When Ga substituting for C (site 2 of 2) in GeC3O8 in C2 (1 in 6) is calculated with TPSS (remark: doubtful: it includes the strain energy of another functional's geometry), the substitution energy is -2.14 eV.

We ran PBE+D3 on Se substituting for S in NaInS2 in R-3m (1 in 14) (remark: doubtful: it includes the strain energy of another functional's geometry) and found that its substitution energy is 0.15 eV.

When Re substituting for Mo in WMoS3Se in P3m1 (1 in 4) is calculated with PBE+D3(BJ), the substitution energy is 1.89 eV.

When Ge replacing Al (site 2 of 2) in D022 TiAl3 in I4/mmm (substituted fraction x = 1/27) is calculated with PBE (remark: doubtful: it includes the strain energy of another functional's geometry), the substitution energy is 0.06 eV.

When Zn replacing Ga (site 3 of 3) in GaAlAs2 in P3m1 (substituted fraction x = 1/9) is calculated with MACE-MPA-0+D3(BJ) (machine-learned potential), the substitution energy is 0.79 eV.

When O replacing N in Hf3ZrC2N2 in I4/mmm (substituted fraction x = 1/8) is calculated with MACE-MPA-0 (machine-learned potential), the substitution energy is -1.64 eV.

When Ni substituting for Co in C15 TiCo2 in Fd-3m (1 in 16) is calculated with r2SCAN, the substitution energy is -0.25 eV.

We ran r2SCAN on Mg replacing Li (next to 8 Li) in Li3Au in Fm-3m (substituted fraction x = 1/24) (remark: doubtful: it includes the strain energy of another functional's geometry) and found that its substitution energy is 0.01 eV.